{"compound": "GaRuY2", "space_group": "P4/mmm", "method": "r²SCAN", "electrons per atom (filled shells, Y 4d)": 2.1, "band centre from the Fermi level (filled shells, Y 4d) [eV]": -1.92, "electrons per atom (filled shells, Ru 4d)": 7.4, "band centre from the Fermi level (filled shells, Ru 4d) [eV]": -1.60, "electrons per atom (filled shells, Ga 4s)": 1.2, "band centre from the Fermi level (filled shells, Ga 4s) [eV]": -6.46}
{"compound": "BaSe6Ta2", "space_group": "P-31m", "method": "r²SCAN+rVV10", "electrons per atom (filled shells, Ba 5p)": 6.0, "band centre from the valence band top (filled shells, Ba 5p) [eV]": -12.89, "electrons per atom (filled shells, Ta 5d)": 3.5, "electrons per atom (filled shells, Se 4p)": 4.6, "band centre from the valence band top (filled shells, Se 4p) [eV]": -2.20}
{"compound": "C10H14Cl2MnN2O2", "space_group": "P-1", "method": "r²SCAN+rVV10", "electrons per atom (filled shells, N 2p)": 3.2, "band centre from the valence band top (filled shells, N 2p) [eV]": -4.97, "electrons per atom (filled shells, H 1s)": 0.6, "band centre from the valence band top (filled shells, H 1s) [eV]": -7.16, "electrons per atom (filled shells, Mn 3d)": 5.2, "band centre from the valence band top (filled shells, Mn 3d) [eV]": -2.03}
{"compound": "AgBa4Cu3", "space_group": "Pmm2", "method": "r²SCAN", "electrons per atom (filled shells, Ba 5p)": 6.0, "band centre from the Fermi level (filled shells, Ba 5p) [eV]": -14.40, "electrons per atom (filled shells, Cu 3d)": 9.9, "band centre from the Fermi level (filled shells, Cu 3d) [eV]": -2.81, "electrons per atom (filled shells, Ag 4d)": 9.9, "band centre from the Fermi level (filled shells, Ag 4d) [eV]": -5.14}
{"compound": "AgCdCl5K2", "space_group": "Cmc21", "method": "r²SCAN+rVV10", "electrons per atom (filled shells, K 3p)": 6.0, "band centre from the valence band top (filled shells, K 3p) [eV]": -12.37, "electrons per atom (filled shells, Ag 4d)": 9.9, "band centre from the valence band top (filled shells, Ag 4d) [eV]": -1.84, "electrons per atom (filled shells, Cd 4d)": 10, "band centre from the valence band top (filled shells, Cd 4d) [eV]": -7.74}
{"compound": "P2Te4O13", "space_group": "P21/c", "method": "r²SCAN+rVV10", "electrons per atom (filled shells, O 2p)": 5.0, "band centre from the valence band top (filled shells, O 2p) [eV]": -3.34}
{"compound": "C12H9I2N3Pb", "space_group": "Cc", "method": "r²SCAN+rVV10", "electrons per atom (filled shells, Pb 6s)": 1.9, "band centre from the valence band top (filled shells, Pb 6s) [eV]": -6.81, "electrons per atom (filled shells, Pb 6p)": 1.4, "band centre from the valence band top (filled shells, Pb 6p) [eV]": -3.21, "electrons per atom (filled shells, C 2p)": 2.6, "band centre from the valence band top (filled shells, C 2p) [eV]": -5.76}
{"compound": "C12H12Br2CdN2", "space_group": "C2/c", "method": "r²SCAN+rVV10", "electrons per atom (filled shells, C 2p)": 2.8, "band centre from the valence band top (filled shells, C 2p) [eV]": -4.80, "electrons per atom (filled shells, Br 4p)": 5.7, "band centre from the valence band top (filled shells, Br 4p) [eV]": -0.85}
{"compound": "Ac2CaHfO6", "space_group": "P21/c", "method": "r²SCAN", "electrons per atom (filled shells, Ac 6d)": 1.1, "band centre from the valence band top (filled shells, Ac 6d) [eV]": -1.93, "electrons per atom (filled shells, Ac 5f)": 0.4, "band centre from the valence band top (filled shells, Ac 5f) [eV]": -1.38, "electrons per atom (filled shells, Hf 5d)": 1.7, "band centre from the valence band top (filled shells, Hf 5d) [eV]": -2.39}
{"compound": "AtCsO8S2", "space_group": "C2/m", "method": "r²SCAN", "electrons per atom (filled shells, O 2p)": 4.8, "band centre from the valence band top (filled shells, O 2p) [eV]": -3.09}
{"compound": "ErIrGe2", "space_group": "Immm", "method": "r²SCAN", "electrons per atom (filled shells, Ge 4p)": 2.8, "band centre from the Fermi level (filled shells, Ge 4p) [eV]": -3.62}
{"compound": "C13H15IO4", "space_group": "P1", "method": "r²SCAN+rVV10", "electrons per atom (filled shells, C 2p)": 2.8, "band centre from the valence band top (filled shells, C 2p) [eV]": -4.90, "electrons per atom (filled shells, H 1s)": 0.7, "band centre from the valence band top (filled shells, H 1s) [eV]": -5.49, "electrons per atom (filled shells, O 2p)": 4.5, "band centre from the valence band top (filled shells, O 2p) [eV]": -3.86}
{"compound": "ClH3Sr2", "space_group": "P-3m1", "method": "r²SCAN", "electrons per atom (filled shells, H 1s)": 1.7, "band centre from the valence band top (filled shells, H 1s) [eV]": -2.82, "electrons per atom (filled shells, Cl 3p)": 5.8, "band centre from the valence band top (filled shells, Cl 3p) [eV]": -5.19}
{"compound": "F2Fe2OS2Sr2", "space_group": "I4/mmm", "method": "r²SCAN", "electrons per atom (filled shells, Fe 3d)": 6.3, "band centre from the valence band top (filled shells, Fe 3d) [eV]": -3.08, "electrons per atom (filled shells, O 2p)": 5.2, "band centre from the valence band top (filled shells, O 2p) [eV]": -5.58, "electrons per atom (filled shells, S 3p)": 5.2, "band centre from the valence band top (filled shells, S 3p) [eV]": -3.25}
{"compound": "Sr4Pd5As5", "space_group": "Cmcm", "method": "r²SCAN", "electrons per atom (filled shells, Pd 4d)": 9.4, "band centre from the Fermi level (filled shells, Pd 4d) [eV]": -2.97, "electrons per atom (filled shells, As 4s)": 1.7, "band centre from the Fermi level (filled shells, As 4s) [eV]": -11.16, "electrons per atom (filled shells, As 4p)": 4.0, "band centre from the Fermi level (filled shells, As 4p) [eV]": -3.07}
{"compound": "CaI6KSb", "space_group": "P312", "method": "r²SCAN+rVV10", "electrons per atom (filled shells, K 3p)": 6.0, "band centre from the valence band top (filled shells, K 3p) [eV]": -12.93, "electrons per atom (filled shells, Sb 5s)": 2.0, "band centre from the valence band top (filled shells, Sb 5s) [eV]": -7.88, "electrons per atom (filled shells, Sb 5p)": 2.4, "electrons per atom (filled shells, I 5p)": 5.5}
{"compound": "Ga2O6Ti7", "space_group": "C2/m", "method": "r²SCAN", "electrons per atom (filled shells, O 2p)": 4.9, "band centre from the Fermi level (filled shells, O 2p) [eV]": -6.35}
{"compound": "sodium iron(II) phosphate", "space_group": "Pnma", "method": "r²SCAN+U", "electrons per atom (filled shells, Fe 3d)": 6.2, "band centre from the valence band top (filled shells, Fe 3d) [eV]": -3.25, "electrons per atom (filled shells, P 3p)": 1.1, "band centre from the valence band top (filled shells, P 3p) [eV]": -6.61, "electrons per atom (filled shells, O 2p)": 5.1, "band centre from the valence band top (filled shells, O 2p) [eV]": -4.37}
{"compound": "C32H26N2", "space_group": "P-1", "method": "r²SCAN+rVV10", "electrons per atom (filled shells, C 2p)": 2.9, "band centre from the valence band top (filled shells, C 2p) [eV]": -4.65, "electrons per atom (filled shells, H 1s)": 0.7, "band centre from the valence band top (filled shells, H 1s) [eV]": -5.74, "electrons per atom (filled shells, N 2p)": 3.4, "band centre from the valence band top (filled shells, N 2p) [eV]": -3.68}
{"compound": "BiCsF6Rb", "space_group": "P-31c", "method": "r²SCAN", "electrons per atom (filled shells, Bi 6p)": 0.9, "band centre from the valence band top (filled shells, Bi 6p) [eV]": -4.76, "electrons per atom (filled shells, F 2p)": 5.6, "band centre from the valence band top (filled shells, F 2p) [eV]": -3.22}
{"compound": "AgF8Na2Rh", "space_group": "Cmmm", "method": "r²SCAN", "electrons per atom (filled shells, Ag 4d)": 9.3, "band centre from the valence band top (filled shells, Ag 4d) [eV]": -2.39, "electrons per atom (filled shells, Rh 4d)": 6.6, "band centre from the valence band top (filled shells, Rh 4d) [eV]": -3.62, "electrons per atom (filled shells, F 2p)": 5.6, "band centre from the valence band top (filled shells, F 2p) [eV]": -3.58}
{"compound": "K2O11Ta4", "space_group": "R-3c", "method": "r²SCAN", "electrons per atom (filled shells, K 3p)": 6.0, "band centre from the valence band top (filled shells, K 3p) [eV]": -10.88, "electrons per atom (filled shells, Ta 5d)": 2.3, "band centre from the valence band top (filled shells, Ta 5d) [eV]": -3.60, "electrons per atom (filled shells, O 2p)": 4.9, "band centre from the valence band top (filled shells, O 2p) [eV]": -2.22}
{"compound": "Ge4Y2Zn3", "space_group": "Cmce", "method": "r²SCAN", "electrons per atom (filled shells, Y 4d)": 2.3, "band centre from the Fermi level (filled shells, Y 4d) [eV]": -2.83, "electrons per atom (filled shells, Zn 3d)": 9.9, "band centre from the Fermi level (filled shells, Zn 3d) [eV]": -7.74, "electrons per atom (filled shells, Ge 4s)": 1.6, "band centre from the Fermi level (filled shells, Ge 4s) [eV]": -8.58}
{"compound": "Ag3Br4Rb", "space_group": "I-42m", "method": "r²SCAN+rVV10", "electrons per atom (filled shells, Rb 4p)": 6.0, "band centre from the valence band top (filled shells, Rb 4p) [eV]": -10.16, "electrons per atom (filled shells, Ag 4d)": 9.9, "band centre from the valence band top (filled shells, Ag 4d) [eV]": -2.75, "electrons per atom (filled shells, Br 4p)": 5.6, "band centre from the valence band top (filled shells, Br 4p) [eV]": -2.77}